DFT results

r2SCANh gives Sr2ZnO3 (space group #44) a calculated smallest direct gap of 3.432 eV.